* amorphous SiO2 with 4.1 OH per nm², reaction C2H2N3* + H2 → triazole + H* at a full inhibitor layer of 1,2,4-triazole (bound by triazole + OH* → C2H2N3* + H2O; 3.4 per nm²), 1.45 nm² cell, gas at 10 Pa: transition-state theory on ωB97M-V//r2SCAN+rVV10 (remark: r2SCAN+rVV10 missed its lab check on layers' densities and losses; one patch of a glass that a learned potential made; the loss may only thin the layer; the slab has a lower form) log10 of the site-normalised net rate (s⁻¹) at 150 °C, parallel reactions not considered -15.9, log10 of the site-normalised net rate (s⁻¹) at 250 °C, parallel reactions not considered -12.4, log10 of the site-normalised net rate (s⁻¹) at 350 °C, parallel reactions not considered -10.0, log10 of the site-normalised net rate (s⁻¹) at 450 °C, parallel reactions not considered -8.3
* bare Ru(0001), reaction Ru(EtCp)2 → C14H17Ru* + H* (by C-H scission; Ru(EtCp)2 = bis(ethylcyclopentadienyl)ruthenium) at a full inhibitor layer of isopropanol (bound by iPrOH → C3H7O* + ½ H2; 3.8 per nm²), less one molecule per cell,, 1.57 nm² cell, gas at 10 Pa: transition-state theory on optB88-vdW//r2SCAN+rVV10 (remark: not checked against measurements; a lower path may exist; assumes that the H is carried off; the inhibitors move aside, over an unknown barrier; the top may be a constrained point on the way into the layer; with estimated vibrations) log10 of the site-normalised net rate (s⁻¹) at 150 °C, parallel reactions not considered -8.0, log10 of the site-normalised net rate (s⁻¹) at 250 °C, parallel reactions not considered -6.8, log10 of the site-normalised net rate (s⁻¹) at 350 °C, parallel reactions not considered -5.9
* amorphous Si3N4 with 4.3 F and 4.3 NH per nm², reaction SiMe3(NMe2) → SiMe3* + NMe2* (opening one of the surface's Si-N bonds; SiMe3(NMe2) = (dimethylamino)trimethylsilane), 1.16 nm² cell, gas at 10 Pa: transition-state theory on HSE06-D3(BJ)//r2SCAN+rVV10 (remark: r2SCAN+rVV10 missed its lab check on sticking probabilities; its edge-sharing tetrahedra may be unusually reactive; one patch of a glass that a learned potential made; the product can fall back, so it assumes a further step that takes 1 s; the saddle covers only part of the step; the slab has a lower form; with estimated vibrations) log10 of the site-normalised net rate (s⁻¹) at 150 °C, parallel reactions not considered -7.5, log10 of the site-normalised net rate (s⁻¹) at 250 °C, parallel reactions not considered -9.2, log10 of the site-normalised net rate (s⁻¹) at 350 °C, parallel reactions not considered -10.3, log10 of the site-normalised net rate (s⁻¹) at 450 °C, parallel reactions not considered -11.1
* amorphous HfO2 surface with an OH density of 6.7 nm⁻², reaction SiMe3(NEt2) → SiMe3* + NEt2* (SiMe3(NEt2) = (diethylamino)trimethylsilane), cell footprint 1.19 nm², gas pressure set to 10 Pa: transition-state theory on rev-vdW-DF2//r2SCAN+rVV10 (remark: this method missed its lab check on sticking probabilities; a product has no bond to the surface, and might desorb; one patch of a glass that a learned potential made; the product can fall back, so it assumes a further step that takes 1 s; with estimated vibrations) log10 of the site-normalised net rate (s⁻¹) at 150 °C, parallel reactions not considered -15.3, log10 of the site-normalised net rate (s⁻¹) at 250 °C, parallel reactions not considered -14.5, log10 of the site-normalised net rate (s⁻¹) at 350 °C, parallel reactions not considered -14.9, log10 of the site-normalised net rate (s⁻¹) at 450 °C, parallel reactions not considered -15.2